Q: What does r2SCAN on HSE06 geometries give for hydrogen in an interstitial position in cubic BN (charge 0, spin 1/2, about C3v symmetry, nucleus: B with 4 N at 1.54 to 1.57 Å, 2.23 Å from the atom with the most spin, mean of 3 alike)?
A: The quadrupole coupling eQVzz/h of ¹¹B is -0.22 MHz and the net spin on the atom (in its Voronoi cell) is 0.021 electrons.